Simulation summary

At the DFT (r2SCAN) level, Mg2Ir2Zn [I4/mmm] shows a shear modulus μ of 65 GPa and an elastic modulus of 161 GPa.
At the DFT (r2SCAN) level, Pd2USe4 [I4_1/a] shows a shear modulus μ of 19 GPa and an elastic modulus of 52 GPa.
According to DFT (r2SCAN), HfTi5N5 [C2/m] has a shear modulus μ of 142 GPa and an elastic modulus of 358 GPa.
According to DFT (r2SCAN), Co3IrSi2P2 [P21] has a shear modulus μ of 124 GPa and an elastic modulus of 312 GPa.
At the DFT (PBEsol) level, Bi12MoO20 [I23] shows a shear modulus μ of 25 GPa and an elastic modulus of 63 GPa.
According to DFT (r2SCAN), Ta2WB2 [P4/mbm] has a shear modulus μ of 224 GPa and an elastic modulus of 539 GPa.
According to r²SCAN+rVV10, CsLa2Te3 [P6_3/mmc] has a shear modulus μ of 18 GPa and an elastic modulus of 46 GPa.
At the r²SCAN+U level, scheelite-type PuGeO4 shows a shear modulus μ of 75 GPa and an elastic modulus of 199 GPa.
At the DFT (r2SCAN) level, ThTaN3 [R3c] shows a shear modulus μ of 83.7 GPa and an elastic modulus of 221 GPa.
According to DFT (r2SCAN), Mg3N2 [R-3c] has a shear modulus μ of 86 GPa and an elastic modulus of 208 GPa.
At the r²SCAN+rVV10 level, Be3Ge2SiAs6 [I-42d] shows a shear modulus μ of 60 GPa and an elastic modulus of 145 GPa.
At the DFT (r2SCAN) level, Sr3Ta2O8 [C2/c] shows a shear modulus μ of 39 GPa and an elastic modulus of 103 GPa.
According to DFT (r2SCAN), Cu8HfTa7O24 [P2] has a shear modulus μ of 31 GPa and an elastic modulus of 81 GPa.
According to DFT (r2SCAN), Sm4RhSn4 [C2/m] has a shear modulus μ of 38 GPa and an elastic modulus of 97 GPa.
According to DFT (r2SCAN), CsCo8Ni12N4 [P4/mmm] has a shear modulus μ of 25 GPa and an elastic modulus of 65 GPa.
At the DFT (PBEsol) level, Ba4Al6O13 [I-43m] shows a shear modulus μ of 26 GPa and an elastic modulus of 72 GPa.
At the DFT (PBEsol) level, TiTa6CrP8 [Cmm2] shows a shear modulus μ of 122 GPa and an elastic modulus of 306 GPa.
According to r²SCAN+rVV10, Cd8Sb2Te5 [C2/c] has a shear modulus μ of 14 GPa and an elastic modulus of 39 GPa.
At the DFT (r2SCAN) level, Zr4Ge3Si5 [I-4m2] shows a shear modulus μ of 92 GPa and an elastic modulus of 221 GPa.
At the DFT (r2SCAN) level, YAP (YAlO3) shows a shear modulus μ of 125 GPa and an elastic modulus of 314 GPa.
At the r²SCAN+rVV10 level, Mg4GeBiI [P-3m1] shows a shear modulus μ of 19 GPa and an elastic modulus of 47 GPa.
At the DFT (r2SCAN) level, BaAlSiO4F [P2_1/c] shows a shear modulus μ of 32 GPa and an elastic modulus of 83 GPa.
At the DFT (r2SCAN) level, Y2Zr6P9 [P-31m] shows a shear modulus μ of 67 GPa and an elastic modulus of 166 GPa.
According to DFT (r2SCAN), CdGeO3 ilmenite [R-3] has a shear modulus μ of 61 GPa and an elastic modulus of 163 GPa.
According to DFT (r2SCAN), PbLaBiO6 [P312] has a shear modulus μ of 45 GPa and an elastic modulus of 119 GPa.
According to DFT (r2SCAN), Hf2VMoSi2 [P-4m2] has a shear modulus μ of 58 GPa and an elastic modulus of 157 GPa.
According to r²SCAN+rVV10, Zr5N6F2 [R-3m] has a shear modulus μ of 73 GPa and an elastic modulus of 196 GPa.
According to DFT (r2SCAN), KBa4GeSe4 [P-42m] has a shear modulus μ of 14 GPa and an elastic modulus of 36 GPa.
According to DFT (r2SCAN), Hf9Ta7N24 [R3] has a shear modulus μ of 119 GPa and an elastic modulus of 310 GPa.
At the DFT (r2SCAN) level, La6UO12 [R-3] shows a shear modulus μ of 53 GPa and an elastic modulus of 140 GPa.
According to DFT (r2SCAN), MnFe3Al4 [P4/mmm] has a shear modulus μ of 72 GPa and an elastic modulus of 181 GPa.
At the DFT (r2SCAN) level, Mg9ScZr8N18 [C2/m] shows a shear modulus μ of 127 GPa and an elastic modulus of 310 GPa.